DFT results

r2SCAN predicts that a sodium-for-tantalum substitution in TaN (P-62m, #189) (the lowest of the inequivalent sites) (remark: not checked against measurements; may not be converged with the cell's size) has a defect formation energy of dissolved Na, chemical potentials fixed by bulk Na and bulk Ta of 1.93 eV.